Compound  Case  Method  Remark  Isotropic HFCC of ²⁹Si [MHz]  Anisotropic part b of the silicon-29 hyperfine interaction (where A∥ = a + 2b) [MHz]
diamond cubic Si  substitutional Zn impurity next to a substitutional Zn impurity, charge 0, spin 1, about D3d symmetry, nucleus: Si with 4 Si at 2.36 Å, 2.36 Å from the atom with the most spin, mean of 6 alike  PBEsol on HSE06 geometries  the ground state is unsure; probably depends on the cell's size; the isotropic part lacks core polarization  0.02  -0.54